With GGA-PBEsol, we obtain for substitutional Cl on the Te site (Cl_{Te}) (site 1 of 2) in triclinic Sc6As2Te3Se [P-1, triclinic] (1 out of 9) a substitution energy of -0.10 eV. With GGA-PBEsol, we obtain for substitutional Sn on the Ga site (Sn_{Ga}) (site 3 of 3) in orthorhombic Y4ZnGa3 [Pmm2, orthorhombic] (1 out of 12) a substitution energy of -0.32 eV. Calculations on substitutional Ge on the Al site (Ge_{Al}) (site 2 of 4) in trigonal ordered AlTe0.5Se0.5 [P3m1, trigonal] (1 out of 16) with HSE06+D3(BJ) (remark: doubtful: it includes the strain energy of another functional's geometry) yield a substitution energy of 1.91 eV. With GGA-PBEsol, we obtain for substitutional Co on the Sn site (Co_{Sn}) in rock salt SnSe (1 out of 16) a substitution energy of 2.01 eV. Calculations on substitutional Ga on the Al site (Ga_{Al}) (site 2 of 2) in trigonal Ag3CuAl2 [P3m1, trigonal] (1 out of 8) with PET-OMat-S (machine-learned potential) yield a substitution energy of 0.09 eV. Calculations on substitutional Ta on the Cr site (Ta_{Cr}) in monoclinic CrAuSe4 [P2/m, monoclinic] (1 out of 4) with mBEEF (remark: doubtful: it includes the strain energy of another functional's geometry) yield a substitution energy of 0.82 eV. Calculations on Pb substituting for Ta (site 2 of 2) in 6R-TaS2 [R3m] (1 in 8) with rVV10 yield a substitution energy of 4.58 eV. Calculations on Sb substituting for Bi in tetradymite (Bi2Te2S) [R-3m] (1 in 14) with r²SCAN (remark: doubtful: it includes the strain energy of another functional's geometry) yield a substitution energy of 0.37 eV. Calculations on substitutional Ru on the Pb site (Ru_{Pb}) (site 2 of 2) in orthorhombic Pb3O4 [Pbam, orthorhombic] (1 out of 12) with LDA yield a substitution energy of 2.53 eV. With PET-OMAD-S (machine-learned potential), we obtain for substitutional La on the Y site (La_{Y}) in tetragonal YAlGe [I4/mmm, tetragonal] (1 out of 10) a substitution energy of 0.32 eV. Calculations on substitutional Nb on the Ga site (Nb_{Ga}) in L21 FeCo2Ga (1 out of 8) with r²SCAN yield a substitution energy of 0.50 eV. Calculations on Zr substituting for Nb in Ba2BiNbO6 [I4/m] (1 in 4) with rVV10 (remark: doubtful: it includes the strain energy of another functional's geometry) yield a substitution energy of -0.75 eV.